First-principles data

crystal  case  method  remark  E_ads (negative for stable adsorption) [eV]
HfCl4 on GaN(0001) where there are three Cl to every four outermost Ga atoms  non-dissociative adsorption, θ = 0.95 nm⁻²  r2SCAN+rVV10  not checked against measurements; the slab has an unscreened polarization field; a bond of the surface opens  -0.47